First-principles data

β-Si3N4(0001) with 6.0 NH2/nm² and 6.0 NH/nm², band of the antisymmetric deformation of CH3 bonded to Si (4 modes per cell) at the reacting site after the step N-H* + SiMe3(NMe2) → N-SiMe2(NMe2)* + CH4, cell covering 1.5 square nanometres by rev-vdW-DF2 (remark: such values missed their lab check in r2SCAN+rVV10; the product may have lower forms) -> intensity-weighted average harmonic wavenumber 1412 1/cm
otherwise H-covered Si(001)-2×1 with rebonded SB steps, reaction CH3* + H* → CH4(g) (recombinative desorption) at two neighbouring rebonded atoms at a step's foot (Ge-CH3 and Ge-H), 4.73 nm² cell by rev-vdW-DF2//r2SCAN+rVV10 (remark: not checked against measurements; a state with two lone dangling bonds may have a lower, spin-polarized form) -> overall reaction energy, products separated 1.19 eV, reaction energy ΔE before by-product desorption, products adsorbed 1.06 eV, energy of desorption of the gaseous product 0.13 eV
amorphous SiO2 surface with an OH density of 4.1 nm⁻², reaction O-H* + Ru(acac)3 → O-Ru(acac)2* + Hacac (Ru(acac)3 = tris(acetylacetonato)ruthenium) at a full inhibitor layer of bis(dimethylamino)dimethylsilane (bound by SiMe2(NMe2)2 + H* → SiC4H12N* + C2H7N; 2.1 per nm²), cell footprint 1.45 nm² by HSE06-D3(BJ)//r2SCAN+rVV10 (remark: not checked against measurements; one patch of a glass that a learned potential made; the slab has a lower form) -> transition-state level, with the zero of energy at the separated reactants 2.41 eV, energy change of reaction from isolated reactants to adsorbed products 1.86 eV, reaction energy between isolated reactants and isolated products 1.54 eV
Li2PtSb in F-43m, r2SCAN structure by r2SCAN+SOC -> ⟨vF⟩ 8.77 ×10⁵ m/s
ZnGaInO4 in P2/m, #10, fluorine interstitial paired with a fluorine interstitial, Ga and Zn ordered in rows, charge -1, spin 1/2, about Cs symmetry, nucleus: Ga with 1 F at 1.89 Å and 5 O at 1.91 to 2.11 Å, 1.91 Å from the atom with the most spin, mean of 2 alike by HSE06 (remark: this charge is never the stable one; the isotropic part lacks core polarization) -> gallium-69 contact hyperfine constant -70.6 MHz, dipolar hyperfine coupling T(⁶⁹Ga) (A∥ = A_iso + 2T) -0.30 MHz
Ru(0001) surface with a 1/4 ML p(2×2) oxygen adlayer in hcp hollow sites, C atom (bonded to 3 H and C; C-C 1.53 Å) of intact adsorbed SiMe3(NEt2), coverage 0.99 × 10¹⁴ cm⁻² by r2SCAN ΔSCF on r2SCAN+rVV10 geometries (remark: its lab check passed, but had no case like this) -> C 1s binding energy (referenced to the Fermi level, calibrated to one measured line) 284.22 eV
amorphous Al2O3 bearing 7.2 fluorine atoms per square nanometer, surface Al atom (bonded to F and 3 O, and to C of the adsorbate; 1.4 Å below the adsorbate-free surface's top heavy atom) beside intact adsorbed AlMe3, coverage 0.90 × 10¹⁴ cm⁻² by r2SCAN ΔSCF on r2SCAN+rVV10 geometries (remark: its lab check passed, but had no case like this; one small patch, and a learned potential made the glass; the surface is metastable, as it has a lower form; partly dissociated, with a bond stretched by over 18%; at best metastable, as a reacted form is lower; a bond of the surface opens) -> aluminum 2p3/2 core-electron binding energy shift (ΔCEBE) from the same level in the substrate -0.06 eV, Al 2p3/2 BE shift from the substrate line (initial-state part only) -0.01 eV, final-state term of ΔEB(Al 2p3/2) relative to the substrate peak -0.05 eV
SnCl4/hydroxylated m-HfO2(-111), OH density 2.3 nm⁻² terminal and 2.3 nm⁻² bridging, molecularly adsorbed at 0.76 per nm² by ωB97M-V//r2SCAN+rVV10 (remark: not checked against measurements; a bond of the surface opens) -> adsorption energy (negative if bound) -2.18 eV
the reaction Ta(NH2)F2* → Ta(HF)(NH)F* on N-terminated ε-TaN(10-11) by r2SCAN+rVV10//rev-vdW-DF2 (remark: the same calculation in rev-vdW-DF2 missed its lab check) -> activation energy from the adsorbed reactant 2.31 eV
Ir(111), with a quarter layer of O in fcc hollows (2×2), surface Ir atom (bonded to O and 9 Ir, and to N of the adsorbate; 1.0 Å below the adsorbate-free surface's top heavy atom) beside intact adsorbed NH2, coverage 0.98 per nm² by RPBE ΔSCF on r2SCAN+rVV10 geometries -> Ir 4f7/2 binding energy (referenced to the Fermi level, calibrated to one measured line) 60.95 eV, iridium 4f7/2 core-electron binding energy shift (ΔCEBE) from the same level in the substrate 0.14 eV
second transition state in the aqueous cleavage of the Si-O bond of Si(OH)2-O in the ring Si(OH)2O(SiH2O)3 (a cluster model of SiO2) by HF2⁻, 3 further explicit waters, etchant at 1 mol/L, associative path; at this point: Si-O breaks and H transfer by ωB97M-V/SMD//B3LYP-D4 -> Si(central)–O(leaving) Wiberg index 0.38, q_IAO(central Si) 1.91 e, net atomic charge of the leaving O from IAO population analysis -0.92 e
aqueous SiH2F-GeH3 + F⁻ reaction (Si–Ge cleavage, SiGe cluster model), 3 additional explicit H₂O, etchant at 1 mol L⁻¹, associative reaction path by LC-ωPBE-D3(BJ)/SMD//B3LYP-D4 (remark: this method missed its lab check; no saddle was found, so a constrained structure stands in for it; in ωB97M-V/SMD it lies below a neighboring minimum, so is no barrier from that side) -> Gibbs energy of activation Δ‡G for TS1 measured from the isolated reactants (formation of the Si-F bond, 25 °C) 30.7 kJ/mol
4H-SiC, manganese on the silicon site, 4H polytype, charge 0, spin 3/2, on the hexagonal site of Si, about C3v symmetry, nucleus: Si with 4 C at 1.87 to 1.89 Å, 3.12 Å from the atom with the most spin, mean of 3 alike by DD-PBE0 on HSE06 geometries (remark: may be spin-contaminated) -> N↑ − N↓ in the atom's Voronoi cell 0.023 electrons
Al–Ge pair (neutral atoms, isolated), ΔE = E_pair − ΣE_atom, lowest electronic state identified by scalar-relativistic LDA (remark: not checked against measurements) -> pair interaction energy at an interatomic distance of 1.1 Å 42.21 eV, pair interaction energy at an interatomic distance of 1.2 Å 28.25 eV, pair interaction energy at an interatomic distance of 1.3 Å 18.71 eV, pair interaction energy at an interatomic distance of 1.4 Å 12.02 eV, pair interaction energy at an interatomic distance of 1.5 Å 7.262 eV, pair interaction energy at an interatomic distance of 1.6 Å 3.894 eV
diffusion of the Al vacancy along the (211) twin boundary in θ-CuAl2 by PBEsol (remark: not checked against measurements) -> E_seg relative to the same defect in bulk CuAl2 (negative = bound) -0.64 eV
wurtzite ZnO in P6_3mc, #186, lithium on the zinc site, 1E20 defects/cc, defect charge -1, free-carrier scattering off by PBEsol (partly with r2SCAN force constants) + T-matrix and Boltzmann transport (remark: the same calculation in r2SCAN missed its lab check on dopants that give free carriers; the defect's scattering is probably a little low) -> lattice thermal conductivity perpendicular to the c axis at 300 K 37.1 W/mK, c-axis lattice thermal conductivity κL at 300 K 40.4 W/mK
a-InGaZnO (In:Ga:Zn = 1:1:2), H atom (neighbours Ga at 1.68 Å (which has 3 O), Zn at 1.92 Å (3 O), In at 2.22 Å (5 O); nearest O at 2.70 and 2.71 Å) at an O vacancy holding one H (charge +1; as H on metal; the missing O was bonded to 1 In, 1 Ga and 2 Zn; nearest metals Zn at 1.9 Å, Ga at 1.9 Å, In at 2.2 Å, Zn at 2.4 Å and In at 3.4 Å) by LAK on r2SCAN geometries (remark: such values missed their lab check, which had only other elements; a learned potential made the glass) -> ²H NMR quadrupolar coupling parameter C_Q 0.052 MHz, EFG asymmetry parameter η 0.45
gas-phase dissociation GeMe3(OiPr) → GeMe3 + OiPr by B2GP-PLYP-D3(BJ)//ωB97X-D3(BJ) (remark: not checked against measurements) -> D_0 4.15 eV
a-InGaZnO (In:Ga:Zn = 1:3:6), O atom (neighbours Ga at 1.84 Å (which has 4 O), Zn at 1.94 Å (5 O), Zn at 2.31 Å (5 O), In at 2.34 Å (6 O)), defect-free, melt-quenched sample 1 by r2SCAN ΔSCF (remark: not checked against measurements; a learned potential made the glass) -> EB(O 1s) − ⟨EB(O 1s, defect-free film)⟩ -0.08 eV
SiH2F* → SiHF* + H* on the Si-terminated C54-TiSi2(111) surface by harmonic transition-state theory on optB88-vdW//rev-vdW-DF2 (remark: the same calculation in rev-vdW-DF2 missed its lab check on barriers) -> log10(k1/s⁻¹), forward step, T = 200 °C 10.6, log10(k1/s⁻¹), forward step, T = 300 °C 11.1, log10(k1/s⁻¹), forward step, T = 400 °C 11.4, base-10 logarithm of the per-site reverse rate constant in s⁻¹ at 300 °C and unit coverages 8.3
gas-phase protolysis Si(CH3)3(N(CH3)2) + HCOOH → Si(CH3)3(OCHO) + HN(CH3)2 by PBE0-D3(BJ)//ωB97X-D3(BJ) (remark: the same calculation in ωB97M-V missed its lab check on activation energies) -> activation enthalpy ΔH‡ at 298 K for the singlet pathway from isolated reactants 7.7 kJ/mol
amorphous ternary oxide containing indium and gallium in a mole ratio of 3 to 1, O atom (bonded to 3 In and 1 Ga; 3.64 Å from the defect) at interstitial H (charge -1; as a hydroxyl; nearest metals In at 2.5 Å, In at 2.5 Å, In at 2.8 Å, In at 3.0 Å and In at 3.1 Å) by LAK on r2SCAN geometries (remark: such values missed their lab check; a learned potential made the glass; it may ionize in a larger cell; metals trap two of the electrons, and in HSE06 such forms are almost never as stable as charge +1; includes a lasting rearrangement of the glass) -> ¹⁷O quadrupole coupling C_Q (eQV_zz/h) -2.25 MHz
gaseous GaMe2I, name: iododimethylgallium by ωB97M-V//ωB97X-D3(BJ) -> proportion of Ga 4p character in the extra electron's orbital in the optimised anion structure 42 %, proportion of Ga 4s character in the extra electron's orbital in the optimised anion structure 21 %, proportion of C 2p character in the extra electron's orbital in the optimised anion structure 10 %, proportion of I 5p character in the extra electron's orbital in the optimised anion structure 8 %, proportion of H 1s character in the extra electron's orbital in the optimised anion structure 5 %, fraction of the relaxed anion's excess-electron orbital outside the occupied free-atom shells 9 %
gas-phase reaction Al(Me-amd)Cl2 → Al(CH3)Cl2 + CH3NCNCH3, Me-amd: N,N'-dimethylacetamidinate by r2SCAN+rVV10//PBE0-D3(BJ) (remark: the same calculation in ωB97M-V missed its lab check on main-group barriers; the saddle lies below the separated products; a bond opens before this saddle, over an unknown barrier) -> ΔH‡ at 298 K for one step 235.3 kJ/mol